Calculated properties

With RPBE-D3//r²SCAN+rVV10, we obtain for CF₂ on a Si(100)-(2×1) slab whose dimers each hold one NH₂ and one H, with all NH₂ on the same side of the row (coverage 0.85 per nm², reacted: CHF2 (with H from the surface, on N)) (remark: not checked against measurements; other products may be lower) a reactive chemisorption energy, gas-phase reference (negative = exothermic) of -2.64 eV.
With HSE06-D3//r²SCAN+rVV10, we obtain for NH adsorbed on α-cristobalite SiO₂(101) with a mixed termination of 2.4 trimethylsiloxy and 2.4 OH nm⁻² (coverage 0.61 per nm², reacted: CH4N (with CH3 from the surface, on Si)) (remark: not checked against measurements; one of several forms of this termination; other products may be lower) a reactive chemisorption energy, gas-phase reference (negative = exothermic) of -4.51 eV.